Computed values

formula & space group & system & functional & result \\
\hline
In$_{2}$AlP$_{3}$ & No. 119 & Ni-for-Al substitution & the study of a defect (r²SCAN, against HSE06's band edges) & ΔH$_{f}$ of the defect at E$_{F}$ = E$_{VBM}$ + E$_{g}$/2 in its most favorable growth limit 1.50 eV; mid-gap defect formation energy minimised over sites and allowed chemical potentials 1.50 eV \\
Sc$_{2}$S$_{3}$ (scandium sesquisulfide) & No. 70 & P-for-S substitution & the study of a defect (r²SCAN, against HSE06's band edges) & ΔH$_{f}$ of the defect at E$_{F}$ = E$_{VBM}$ + E$_{g}$/2 in its most favorable growth limit 1.55 eV \\
Sb$_{8}$Se$_{9}$S$_{3}$ & No. 2 & P-for-S substitution & the study of a defect (r²SCAN+rVV10, against HSE06's band edges) & ΔH$_{f}$ of the defect at E$_{F}$ = E$_{VBM}$ + E$_{g}$/2 in its most favorable growth limit 0.62 eV \\
Cu$_{2}$CdGeTe$_{2}$S$_{2}$ & No. 5 & interstitial C & the study of a defect (r²SCAN, against HSE06's band edges) & ΔH$_{f}$ of the defect at E$_{F}$ = E$_{VBM}$ + E$_{g}$/2 in its most favorable growth limit 3.77 eV; interstitial formation energy at mid-gap (elemental reference) 3.77 eV \\
Bi$_{7}$Ta$_{3}$O$_{18}$ & No. 1 & interstitial Al & the study of a defect (r²SCAN, against HSE06's band edges, with one trapped carrier's self-interaction removed) & ΔH$_{f}$ of the defect at E$_{F}$ = E$_{VBM}$ + E$_{g}$/2 in its most favorable growth limit 1.03 eV; interstitial formation energy at mid-gap (elemental reference) -4.09 eV \\
2H-indium monoselenide & No. 194 & interstitial Ni & the study of a defect (r²SCAN+rVV10, against HSE06's band edges) & ΔH$_{f}$ of the defect at E$_{F}$ = E$_{VBM}$ + E$_{g}$/2 in its most favorable growth limit 1.14 eV; interstitial formation energy at mid-gap (elemental reference) 1.14 eV \\
YBiO$_{3}$ & No. 161 & interstitial Zn & the study of a defect (r²SCAN, against HSE06's band edges) & ΔH$_{f}$ of the defect at E$_{F}$ = E$_{VBM}$ + E$_{g}$/2 in its most favorable growth limit 2.31 eV; interstitial formation energy at mid-gap (elemental reference) 1.25 eV \\
ZnGaAsS & No. 160 & Li-for-Ga substitution & the study of a defect (r²SCAN, against HSE06's band edges) & ΔH$_{f}$ of the defect at E$_{F}$ = E$_{VBM}$ + E$_{g}$/2 in its most favorable growth limit 1.40 eV \\
Ag$_{2}$HgGeTe$_{2}$S$_{2}$ & No. 5 & Fe-for-Ge substitution & the study of a defect (r²SCAN+rVV10, against HSE06's band edges) & ΔH$_{f}$ of the defect at E$_{F}$ = E$_{VBM}$ + E$_{g}$/2 in its most favorable growth limit 1.06 eV \\
KBa$_{2}$As$_{5}$ & No. 36 & interstitial H & the study of a defect (r²SCAN+rVV10, against HSE06's band edges) & ΔH$_{f}$ of the defect at E$_{F}$ = E$_{VBM}$ + E$_{g}$/2 in its most favorable growth limit 1.22 eV \\
GeS$_{2}$ (germanium(IV) sulfide) & No. 122 & interstitial H & the study of a defect (r²SCAN, against HSE06's band edges) & ΔH$_{f}$ of the defect at E$_{F}$ = E$_{VBM}$ + E$_{g}$/2 in its most favorable growth limit 1.41 eV \\
CuCdAlS$_{3}$ & No. 8 & Mn-for-Al substitution & the study of a defect (r²SCAN, against HSE06's band edges) & ΔH$_{f}$ of the defect at E$_{F}$ = E$_{VBM}$ + E$_{g}$/2 in its most favorable growth limit -0.32 eV \\
Ag$_{2}$CdSiSe$_{3}$S & No. 8 & Ni-for-Si substitution & the study of a defect (r²SCAN+rVV10, against HSE06's band edges) & ΔH$_{f}$ of the defect at E$_{F}$ = E$_{VBM}$ + E$_{g}$/2 in its most favorable growth limit 1.24 eV \\
Ag2SnTe2S & Cmc21 & interstitial Pd & the study of a defect (r²SCAN+rVV10, against HSE06's band edges) & ΔH$_{f}$ of the defect at E$_{F}$ = E$_{VBM}$ + E$_{g}$/2 in its most favorable growth limit 1.18 eV; interstitial formation energy at mid-gap (elemental reference) 0.14 eV \\
Mg4ZnSe5 & R3m & Au on Zn's site & the study of a defect (r²SCAN+rVV10, against HSE06's band edges, with one trapped carrier's self-interaction removed) & ΔH$_{f}$ of the defect at E$_{F}$ = E$_{VBM}$ + E$_{g}$/2 in its most favorable growth limit 0.88 eV \\
HgCd3S4 & P-43m & Sb on S's site & the study of a defect (r²SCAN+rVV10, against HSE06's band edges, with one trapped carrier's self-interaction removed) & ΔH$_{f}$ of the defect at E$_{F}$ = E$_{VBM}$ + E$_{g}$/2 in its most favorable growth limit 2.14 eV \\
AgMg$_{2}$GaTe$_{4}$ & No. 121 & interstitial S & the study of a defect (r²SCAN+rVV10, against HSE06's band edges) & ΔH$_{f}$ of the defect at E$_{F}$ = E$_{VBM}$ + E$_{g}$/2 in its most favorable growth limit 2.13 eV; interstitial formation energy at mid-gap (elemental reference) 0.70 eV \\
monoclinic aluminium niobate & No. 12 & Pd-for-Al substitution & the study of a defect (r²SCAN, against HSE06's band edges) & ΔH$_{f}$ of the defect at E$_{F}$ = E$_{VBM}$ + E$_{g}$/2 in its most favorable growth limit 1.48 eV \\
GaAlAsP & No. 160 & interstitial C & the study of a defect (r²SCAN, against HSE06's band edges) & ΔH$_{f}$ of the defect at E$_{F}$ = E$_{VBM}$ + E$_{g}$/2 in its most favorable growth limit 4.00 eV; interstitial formation energy at mid-gap (elemental reference) 4.00 eV \\
MgZn$_{4}$Te$_{5}$ & No. 156 & Bi-for-Te substitution & the study of a defect (r²SCAN+rVV10, against HSE06's band edges, with one trapped carrier's self-interaction removed) & ΔH$_{f}$ of the defect at E$_{F}$ = E$_{VBM}$ + E$_{g}$/2 in its most favorable growth limit 0.66 eV \\
Ta3O6N & Cm & Tc on Ta's site & the study of a defect (r²SCAN, against HSE06's band edges) & ΔH$_{f}$ of the defect at E$_{F}$ = E$_{VBM}$ + E$_{g}$/2 in its most favorable growth limit 3.49 eV \\
Sr$_{3}$PdAs$_{2}$ & No. 62 & interstitial Br & the study of a defect (r²SCAN+rVV10, against HSE06's band edges) & ΔH$_{f}$ of the defect at E$_{F}$ = E$_{VBM}$ + E$_{g}$/2 in its most favorable growth limit 2.73 eV; interstitial formation energy at mid-gap (elemental reference) -1.01 eV \\
Mg$_{2}$Ge$_{2}$As$_{3}$P & No. 5 & interstitial Te & the study of a defect (r²SCAN, against HSE06's band edges) & ΔH$_{f}$ of the defect at E$_{F}$ = E$_{VBM}$ + E$_{g}$/2 in its most favorable growth limit 3.50 eV; interstitial formation energy at mid-gap (elemental reference) 2.62 eV \\
Sr$_{5}$Ga$_{6}$O$_{14}$ & No. 14 & interstitial Be & the study of a defect (r²SCAN, against HSE06's band edges) & ΔH$_{f}$ of the defect at E$_{F}$ = E$_{VBM}$ + E$_{g}$/2 in its most favorable growth limit 0.08 eV; interstitial formation energy at mid-gap (elemental reference) -2.12 eV \\